First-principles data

According to HSE06+SOC, electrons in GaAl2Sb3 in Cc has a Seebeck coefficient at 300 K (doping 1e+18 per cm³) of -544 μV/K, a Seebeck coefficient at 300 K (doping 1e+19 per cm³) of -348 μV/K, a Seebeck coefficient at 300 K (doping 1e+20 per cm³) of -166 μV/K and a Seebeck coefficient at 300 K (doping 1e+21 per cm³) of -49 μV/K. According to r²SCAN, inverse spinel Mg<sub>2</sub>O<sub>4</sub>Sn in Imma has an electronic permittivity of 3.24, an ionic permittivity of 4.87, a refractive index of 1.80, a birefringence of 0.095, a reflectance below the gap of 0.082 and an electronic polarisability of 8.25 Å³ per formula unit. At the r2SCAN+SOC level, n-type carriers in PRhS<sub>4</sub> in P-1 (remark: The undoped crystal's own electrons and holes change the coefficient by 10 μV/K or more up to 10¹⁸ per cm³ at 900 K, and the second set's often at heavier doping and lower temperature too. Those values hang on the gap, and on giving electrons and holes the same relaxation time. r2SCAN usually makes a gap too narrow. HSE06 gives these bands a gap of 2.11 eV) shows a Seebeck coefficient at 600 K (doping 1e+18 per cm³) of -712 μV/K, a Seebeck coefficient at 600 K (doping 1e+19 per cm³) of -514 μV/K, a Seebeck coefficient at 600 K (doping 1e+20 per cm³) of -318 μV/K and a Seebeck coefficient at 600 K (doping 1e+21 per cm³) of -138 μV/K. According to r²SCAN, O<sub>7</sub>SrTi<sub>2</sub>Zn<sub>2</sub> in Imm2 (temperature: 600 K) has a frequency below which heat is carried (50%) of 62 cm-1 and a frequency below which heat is carried (90%) of 319 cm-1. According to r²SCAN, Mg<sub>7</sub>O<sub>24</sub>Si<sub>8</sub> in C2/m has a strongest infrared line of 985 cm-1, a strongest infrared line's intensity of 3859 km/mol, a total infrared intensity of 25605 km/mol and a highest polar longitudinal frequency of 1180 cm-1. According to r²SCAN, Ag<sub>6</sub>O<sub>4</sub>Sr in Pnna has a strongest infrared line of 442 cm-1, a strongest infrared line's intensity of 664 km/mol, a total infrared intensity of 3689 km/mol and a highest polar longitudinal frequency of 531 cm-1. According to r²SCAN, LaNb<sub>3</sub>O<sub>9</sub> in C2 has an elastic constant (C46) of -0.1 GPa. According to r²SCAN, MgS in R3m has a strongest infrared line of 338 cm-1, a strongest infrared line's intensity of 378 km/mol, a total infrared intensity of 760 km/mol and a highest polar longitudinal frequency of 434 cm-1. In experiments on MgS (NaCl type, Fm-3m), the zone-centre LO phonon is 430 cm⁻¹.